When orthorhombic MnSn15O32 [Fmmm, #69] is calculated with r2SCANh, the computed bandgap is 2.98 eV.

When orthorhombic NbSi2 [Cmcm, #63] is calculated with DFT-r2SCAN, the ρ_calc is 5.50 g/cm³, the cohesive energy (E_coh) is 5.65 eV atom⁻¹ and the electronic density of states at the Fermi level N(EF) is 0.384 per eV per atom. Experiment gives NbSi2 (hexagonal, P6222) a density of 5.45 g/cm³.

We ran DFT-r2SCAN on the (011) surface of BaIr2Si2 [P21/c] (remark: on (011), next to Ir) and found that its r2SCAN E_act for surface dissociation of CH4 (gas-phase initial state) is 0.568 eV, its ΔE‡_diss(CH4*, r²SCAN) is 0.70 eV and its r2SCAN saddle-point energy for CH4 dissociation is 0.57 eV.

We ran DFT-r2SCAN on rhombohedral Sc2Ag2Zn15 [R-3m, #166] and found that its atomic volume is 15.2 Å³ per atom.